Q: What does HISS+SOC give for Ag₂LiNaS₄Sr₂ (No. 8)?
A: The calculated E_g is 3.09 eV.

Q: What does vdW-DF3-opt2 give for NbTiVW (No. 216) (-1.5% biaxial strain in the (001) plane)?
A: The atomic volume is 15.5 Å³/atom.